DFT results

Compound & Symmetry & Case & Functional & Remark & Formation energy [eV] \\
\hline
GaAl$_{3}$As$_{4}$ & Cm & neutral Al-on-As antisite defect (AlAs) (site 1 of 8), 32-atom supercell, referenced to the pure elements & HSE06 & doubtful: it includes the strain energy of another functional's geometry & 4.07 \\
ZrSeTe & - & neutral Te vacancy (VTe) in a sheet, 48-atom supercell, referenced to the pure elements & HSE06 & doubtful: it includes the strain energy of another functional's geometry & 2.47 \\
InGa$_{5}$Al$_{2}$P$_{8}$ & Pm & neutral H interstitial ($\mathrm{H_{i}}$), 32-atom supercell, referenced to the pure elements & TM & doubtful: it includes the strain energy of another functional's geometry & 1.89 \\
Ca2AgCu4As3 & P-4m2 & neutral Cu-on-As antisite (4-fold site), 30-atom cell, from the pure elements & HSE06 & doubtful: it includes the strain energy of another functional's geometry & 1.36 \\
YCo$_{3}$Cu$_{2}$ & P6/mmm & neutral Cu vacancy (VCu), 36-atom supercell, referenced to the pure elements & PBEsol & - & 1.16 \\
La$_{8}$SbP$_{3}$Te$_{4}$ & R-3m & neutral La vacancy (VLa) (next to 2 P, 1 Sb and 3 Te), 32-atom supercell, referenced to the pure elements & mBEEF & doubtful: it includes the strain energy of another functional's geometry & 2.97 \\
K$_{2}$NiPbN$_{6}$O$_{12}$ & Fm-3 & neutral O vacancy (VO), 44-atom supercell, referenced to the pure elements & r²SCAN & - & 2.42 \\
Sr$_{2}$MgGa$_{7}$ & P-4m2 & neutral Ga vacancy (VGa) (site 2 of 5), 30-atom supercell, referenced to the pure elements & r2SCAN-L & doubtful: it includes the strain energy of another functional's geometry & 0.64 \\
Sr$_{4}$Zn$_{3}$Ga & Pmm2 & neutral Sr vacancy (VSr) (next to 2 Ga and 5 Zn), 32-atom supercell, referenced to the pure elements & MACE-MPA-0 (machine-learned potential) & doubtful: it relaxed to a cell whose proportions differ from the given one's by over 8% & 1.62 \\
InAl$_{4}$As$_{4}$Sb & R3m & neutral As-on-Sb antisite defect (AsSb), 40-atom supercell, referenced to the pure elements & r2SCAN+D4 & - & -0.88 \\
HgTeSe$_{2}$ & C2/m & neutral Te-on-Hg antisite defect (TeHg), 36-atom supercell, referenced to the pure elements & r2SCAN+D4 & doubtful: it includes the strain energy of another functional's geometry & 1.12 \\
CaLa$_{2}$Zn & P4mm & neutral La vacancy (VLa) (13-fold site), 32-atom supercell, referenced to the pure elements & r²SCAN & doubtful & 1.59 \\
V$_{5}$Mo & P-3m1 & neutral Mo vacancy ($\mathrm{Vac_{Mo}}$), V-rich environment, 36 atoms per supercell & r²SCAN & - & 3.11 \\
ScInAl$_{2}$N$_{4}$ & P3m1 & neutral In-on-Sc antisite defect (InSc) (site 2 of 2), 48-atom supercell, referenced to the pure elements & PBEsol & - & 3.52 \\
CaAsP$_{2}$ & P-1 & neutral As vacancy (VAs), 32-atom supercell, referenced to the pure elements & PBEsol & - & 0.99 \\
Sr$_{2}$Cu$_{4}$GaSn$_{3}$ & P-4m2 & neutral Ga-on-Sn antisite defect (GaSn) (4-fold site), 30-atom supercell, referenced to the pure elements & r2SCAN+SOC & doubtful & 0.06 \\